DFT results

| crystal | symmetry | case | theory | remark | highest optical phonon frequency at Γ [cm⁻¹] | measured |
|---|---|---|---|---|---|---|
| Cs4Na2AsP | P-6m2 | - | DFT (PBEsol) | without LO-TO splitting | 160 | - |
| InCl | Cmcm | +1.5% biaxial strain in the (001) plane, other dimensions held | DFT (PBEsol) | without LO-TO splitting | 127 | - |
| ZrAuGa2 | P4/mmm | at 1.5 GPa | HISS | without LO-TO splitting | 237 | - |
| Ti2TaGe6 | C222 | - | PET-MAD-S 1.6 (machine-learned potential) | without LO-TO splitting | 281 | - |
| V3W5 | Im-3m | +1.5% biaxial strain in the (110) plane | r2SCAN meta-GGA | without LO-TO splitting | 301 | - |
| open-framework Si (Si24) | - | +1.6% uniaxial strain along [010], other dimensions held | r2SCAN meta-GGA | without LO-TO splitting | 519 | unstrained Si (diamond, Fd-3m): highest zone-centre phonon 520.2 cm⁻¹ (single crystal, 298 K, Raman scattering) |
| SrRhSi3 | I4mm | - | HSE06 hybrid DFT | without LO-TO splitting | 342 | - |
| Ag3NbS4 | I-43m | - | r2SCAN meta-GGA | without LO-TO splitting | 404 | - |